potassium niobium nitride (KNbN₂) (I4̄2d, no. 122), temperature: 300, bands: hse06, carriers: holes, doping: 19 by r²SCAN's bands fitted to HSE06's (with spin-orbit coupling) -> band-gap energy of the bands employed, from HSE06 with spin-orbit coupling (SOC) 3.18 eV